GGA-PBEsol gives S substituting for Se in Hf6PtSe2 [P31m] (1 in 12) a density of states N(E) averaged over approximately EF ± 0.4 eV of 0.566 states/eV per atom.
rVV10 gives the point defect Sb_Bi (next to 6 Te) in GeBi4STe6 [No. 164] (1 of 12 replaced) a theoretical largest energy gap near the Fermi level of 0.337 eV and a theoretical energy gap between occupied and unoccupied states of 0.337 eV.
r2SCAN+rVV10 gives a (100)-oriented surface of LaNiSiN [No. 129] (d_slab = 3.8 Å) a surface energy σ of 1.61 J/m2.
GGA-PBEsol gives In substituting for B (next to 2 C) in B13C2 [R-3m] (1 in 26) a substitution energy of 2.74 eV.
r²SCAN gives a (11-20)-oriented surface of Zr2In [No. 194] (d_slab = 10.0 Å) a density of states N(E) averaged over approximately EF ± 0.2 eV of 1.142 states/eV per atom.
GGA-PBEsol gives the point defect W_Ta in TaNi6Zn [No. 123] (1 of 4 replaced) a substitution energy of 0.90 eV.
GLLB-SC gives ordered SrTe0.25S0.75 [No. 221] an electron band mass of 0.42 mₑ.
r²SCAN predicts that Ta4NbPt [No. 38] has a density of states N(E) averaged over approximately EF ± 0.4 eV of 0.765 states/eV per atom.
PBEsol+DMFT gives the point defect V_Ni[0] in NiCN2 [No. 63] (simulation box of 32 atoms) a highest long-lived on-site d-electron moment in the paramagnetic (PM) phase of 1.427 μ_B and a maximum instantaneous local moment of a d shell of 1.661 μ_B.
r²SCAN gives the point defect S_F (next to 1 Zn) in Fr2ZnF4 [No. 139] (1 of 20 replaced) a substitution energy of 5.50 eV.
r²SCAN predicts that a (110)-oriented surface of Zr3PtN [No. 63] (d_slab = 6.4 Å) has a density of states N(E) averaged over approximately EF ± 0.2 eV of 0.627 states/eV per atom.
r²SCAN gives a neutral N vacancy (next to 6 Ti) in CrTi2NbN4 [R3m] (32-atom cell) a density of states N(E) averaged over approximately EF ± 0.4 eV of 0.374 states/eV per atom, a spin polarization ratio near the Fermi energy of 5.96 % and a largest single-site spin moment (m_max) of 2.482 μ_B.
GGA-PBEsol predicts that a (110)-oriented surface of TiNb2Mo3 [No. 123] (d_slab = 6.7 Å) has an electron work function of 4.68 eV.
r2SCAN+SOC gives the (10-10) surface of Zr2TiAl3 [P63/mmc] (9.3 Å film) a density of states N(E) averaged over approximately EF ± 0.2 eV of 0.965 states/eV per atom.
MS-PBEl predicts that a (100)-oriented surface of Pt3Pd7 [No. 12] (d_slab = 13.7 Å) has an electron work function of 4.82 eV.
r2SCAN+D3(BJ)-ATM predicts that a (010)-oriented surface of La2ScTiO6 [No. 14] (d_slab = 8.5 Å) (remark: doubtful: it includes the strain energy of another functional's geometry) has a surface energy σ of 1.38 J/m2.
SG4 predicts that the point defect V_Nb[0] (site 2 of 3) in Zr2Nb5C3 [No. 166] (simulation box of 40 atoms) has a density of states N(E) averaged over approximately EF ± 0.4 eV of 0.755 states/eV per atom.
r2SCAN+SOC predicts that the point defect Au_Hf in rock salt HfN [No. 225] (1 of 27 replaced) has a density of states N(E) averaged over approximately EF ± 0.4 eV of 0.260 states/eV per atom.
r²SCAN gives a (10-10) surface slab of LaNi2Ga (around 11 Å in thickness, indices relative to the ordered structure's axes, outermost La exchanged for Ce) (remark: doubtful) an electron work function of 3.50 eV.
TM gives the point defect La_Ca in CaCo3B2 [No. 191] (1 of 6 replaced) a density of states N(E) averaged over approximately EF ± 0.4 eV of 0.447 states/eV per atom.
PET-OMat-S (machine-learned potential) predicts that the point defect V_Te[0] (site 1 of 5) in PtSeTe [No. 156] (45-atom supercell, referenced to the pure elements) (remark: doubtful: it includes the strain energy of another functional's geometry) has a defect formation energy of 1.50 eV.
PET-OMat-S (machine-learned potential) gives CoPd4Ni3 [No. 156] (remark: without LO-TO splitting) a maximum zone-center phonon frequency (no LO-TO splitting) of 276 cm^-1.
TM predicts that the point defect Pt_Hf[0] in Hf2V3Pt [No. 166] (simulation box of 24 atoms) has a density of states N(E) averaged over approximately EF ± 0.4 eV of 1.046 states/eV per atom.
GGA-PBEsol predicts that ordered GaP0.5As0.5 [No. 8] (+2% biaxial strain in the (010) plane ({110} of the parent cubic lattice)) has an a-axis length of 13.26 angstrom, a length of lattice vector b of 3.884 angstrom and a cell parameter along the c axis of 6.930 angstrom.
OFR2 gives Co3AgCu3 [I4mm] a density of states N(E) averaged over approximately EF ± 0.4 eV of 0.682 states/eV per atom, a spin polarization ratio near the Fermi energy of -56.65 % and a largest single-site spin moment (m_max) of 1.758 μ_B.
GGA-PBEsol predicts that a (100)-oriented surface of Pb3Sn2Se2Te3 [No. 12] (d_slab = 6.4 Å) has a theoretical minimum direct band gap of 0.198 eV.
N12-SX predicts that the (010) surface of AgInTe2 [Pna21] (9.1 Å film) has a theoretical band gap of 1.92 eV. Experiment gives bulk AgInTe2 (chalcopyrite, I-42d) a band gap of 0.97 eV (300 K).
GGA-PBEsol predicts that the point defect Co_Cr in Na2ScCrO4 [No. 10] (1 of 4 replaced) has a total magnetic moment per cell of 9 μ_B and a largest single-site spin moment (m_max) of 2.517 μ_B.
HSE gives the point defect Na_Y[0] (site 2 of 2) in NaYO2 [No. 15] (32-atom supercell, referenced to the pure elements) (remark: doubtful: it includes the strain energy of another functional's geometry) a defect formation energy of 10.20 eV.
r²SCAN gives Ga substituting for Al (site 4 of 4) in TiAg2Al9 [P4/mmm] (11.1% Ga) an a-axis length of 3.958 angstrom, a cell parameter along the c axis of 12.46 angstrom, an average distance from the dopant site to its 12 nearest neighbors of 2.881 angstrom and a relative change in volume per atom of 0.394 %.
r²SCAN predicts that a (010)-oriented surface of Ba2Cu2HfS5 [No. 12] (d_slab = 5.8 Å) has a surface energy σ of 0.76 J/m2.
vdW-DF-cx predicts that Al6PAs5 [No. 5] has a hole effective mass (harmonic mean over directions) of 0.254 mₑ.